Ga2 Mg3 O8 Sn1 (space group Cm, monoclinic), neutral Ga vacancy (V_{Ga}) (site 2 of 2), 28-atom host supercell, chemical potentials taken from the elemental phases / MACE-MPA-0 (machine-learned potential) / energy of formation: 8.37 eV
Pd2 Pt1 Se3 Te3 (space group P3m1, trigonal), neutral Pd vacancy (V_{Pd}) (site 1 of 2), 36-atom host supercell, chemical potentials taken from the elemental phases / DFT (r2SCAN) / energy of formation: 2.20 eV
Al4 As2 P1 Sb1 (space group Amm2, orthorhombic), neutral Al vacancy (V_{Al}) (next to 2 As and 2 P), 32-atom host supercell, chemical potentials taken from the elemental phases / WC (remark: doubtful: it includes the strain energy of another functional's geometry) / energy of formation: 3.99 eV
Al1 Nb1 Rh2 (space group P4/mmm, tetragonal), neutral Al vacancy (V_{Al}), 32-atom host supercell, chemical potentials taken from the elemental phases / hybrid DFT (HSE06) (remark: doubtful: it includes the strain energy of another functional's geometry) / energy of formation: 4.36 eV
Ir2 Rh3 (space group P-1, triclinic), neutral Rh vacancy (V_{Rh}) (site 1 of 3), 30-atom cell, Rh-rich growth conditions / DFT-LDA (remark: doubtful: it includes the strain energy of another functional's geometry) / energy of formation: 2.67 eV
Mo1 Ta3 (space group Fm-3m, cubic), neutral Mo on the Ta site (Mo_{Ta}) (next to 4 Mo and 4 Ta), 32-atom cell, Ta-rich growth conditions / SevenNet-0 (machine-learned potential) / energy of formation: 0.22 eV
TlCoCl3 (thallium cobalt trichloride) (space group P63/mmc, hexagonal), neutral O in an interstitial position (O_{i}), 30-atom host supercell, chemical potentials taken from the elemental phases / hybrid DFT (HSE06) (remark: doubtful: it includes the strain energy of another functional's geometry) / energy of formation: 0.94 eV
Au3 Bi1 Sr4 (space group I4/mmm, tetragonal), neutral Au vacancy (V_{Au}) (8-fold site), 32-atom host supercell, chemical potentials taken from the elemental phases / DFT (r2SCAN) / energy of formation: 1.41 eV
Cu2 Zn1 Zr2 (space group P4/mbm, tetragonal), neutral Zr vacancy (V_{Zr}), 30-atom host supercell, chemical potentials taken from the elemental phases / BEEF-vdW (remark: doubtful: it includes the strain energy of another functional's geometry) / energy of formation: 2.02 eV
Au1 Pt1 (space group P4/nmm, tetragonal), neutral Au vacancy (V_{Au}), 36-atom cell, Au-rich growth conditions / r2SCAN+D3(BJ)-ATM / energy of formation: 0.80 eV
Ag1 O8 Pd6 Y1 (space group Pm-3, cubic), neutral H in an interstitial position (H_{i}), 32-atom host supercell, chemical potentials taken from the elemental phases / DFT-LDA (remark: doubtful: it includes the strain energy of another functional's geometry) / energy of formation: 0.16 eV
In3 Te4 Y1 (space group R-3m, rhombohedral), neutral Te vacancy (V_{Te}) (next to 3 In and 3 Y), 32-atom host supercell, chemical potentials taken from the elemental phases / TM (remark: doubtful: it includes the strain energy of another functional's geometry) / energy of formation: 2.87 eV
Mg3Zn4S5Se2 (space group R3m), neutral Cu interstitial, 42-atom cell, from the pure elements / PET-OMat-S (machine-learned potential) / energy of formation: 1.78 eV
β-PtO2 (space group Pnnm), neutral Pt vacancy, 24-atom cell, O-rich / MACE-MPA-0+D3(BJ) (machine-learned potential) / energy of formation: 1.66 eV
Cd1 Hg2 Te4 Zn1 (space group P-42m, tetragonal), neutral Zn on the Hg site (Zn_{Hg}), 32-atom host supercell, chemical potentials taken from the elemental phases / PBEsol+D3(BJ) (remark: doubtful: it includes the strain energy of another functional's geometry) / energy of formation: -0.06 eV
PdIn2 (space group I4/mcm), neutral In-on-Pd antisite, 24-atom cell, Pd-rich / DFT-LDA (remark: doubtful: it includes the strain energy of another functional's geometry) / energy of formation: 1.97 eV
Al2 Mg2 S2 Se3, neutral Se vacancy (V_{Se}) (6-fold site) in a sheet, 36-atom host supercell, chemical potentials taken from the elemental phases / DFT (r2SCAN) / energy of formation: 4.43 eV
Ag1 Mg2 Sc3 (space group P4/mmm, tetragonal), neutral Mg vacancy (V_{Mg}), 24-atom host supercell, chemical potentials taken from the elemental phases / DFT-LDA (remark: doubtful: it includes the strain energy of another functional's geometry) / energy of formation: 1.99 eV
Ba1 Cu2 Ga1 S4 (space group I-42m, tetragonal), neutral C in an interstitial position (C_{i}), 32-atom host supercell, chemical potentials taken from the elemental phases / hybrid DFT (HSE06) (remark: doubtful: it includes the strain energy of another functional's geometry) / energy of formation: 2.30 eV
Al1 Hf2 Nb1 (space group Cmcm, orthorhombic), neutral Hf self-interstitial (Hf_{i}), 32-atom host supercell, chemical potentials taken from the elemental phases / hybrid DFT (HSE06) (remark: doubtful: it includes the strain energy of another functional's geometry) / energy of formation: 4.82 eV
La6BiSb3Te2 (space group P-1), neutral La vacancy (next to 3 Sb and 3 Te), 36-atom cell, from the pure elements / PET-OMAD-S (machine-learned potential) / energy of formation: 2.72 eV
Bi1 Cu1 Hf1 S4 (space group Imma, orthorhombic), neutral Hf on the Bi site (Hf_{Bi}), 28-atom host supercell, chemical potentials taken from the elemental phases / DFT (PBEsol) / energy of formation: -3.42 eV
CoAl6Si2 (space group P31m), neutral Si vacancy, 27-atom cell, from the pure elements / r2SCAN+rVV10 (remark: doubtful: it includes the strain energy of another functional's geometry) / energy of formation: 1.42 eV
Ag1 Cl6 Na2 Pb1 (space group R3, rhombohedral), neutral Cl vacancy (V_{Cl}) (site 2 of 2), 30-atom host supercell, chemical potentials taken from the elemental phases / hybrid DFT (HSE06) (remark: doubtful: it includes the strain energy of another functional's geometry) / energy of formation: 0.18 eV
Al5 Co1 Ni2 Ru2 (space group P4mm, tetragonal), neutral Co vacancy (V_{Co}), 40-atom host supercell, chemical potentials taken from the elemental phases / PET-OMat-S (machine-learned potential) / energy of formation: 1.38 eV
Al1 As1 In1 Sb1 (space group P3m1, trigonal), neutral Al vacancy (V_{Al}), 36-atom host supercell, chemical potentials taken from the elemental phases / DFT (r2SCAN) (remark: doubtful) / energy of formation: 3.06 eV
Al2 As1 In4 N5 (space group Cm, monoclinic), neutral As on the In site (As_{In}) (site 3 of 4), 36-atom host supercell, chemical potentials taken from the elemental phases / DFT-LDA (remark: doubtful: it includes the strain energy of another functional's geometry) / energy of formation: 2.07 eV
Ba4Ga3Ge (space group Pmm2), neutral Ge vacancy, 32-atom cell, from the pure elements / DFT (r2SCAN) / energy of formation: 1.94 eV
Ti6CuAl (space group P-6m2), neutral Ti vacancy (site 1 of 2), 24-atom cell, from the pure elements / DFT (r2SCAN) / energy of formation: 2.04 eV
Cd1 Hg3 Te8 Zn4 (space group Pmm2, orthorhombic), neutral Zn vacancy (V_{Zn}) (site 1 of 3), 32-atom host supercell, chemical potentials taken from the elemental phases / DFT (PBEsol) / energy of formation: 1.91 eV
H2 O13 Ti6 (space group C2/m, monoclinic), neutral H vacancy (V_{H}), 42-atom host supercell, chemical potentials taken from the elemental phases / hybrid DFT (HSE06) / energy of formation: 3.37 eV
Mg7Au2In (space group I4/mmm), neutral Mg vacancy (2-fold site), 50-atom cell, from the pure elements / AM05 (remark: doubtful: it includes the strain energy of another functional's geometry) / energy of formation: 1.24 eV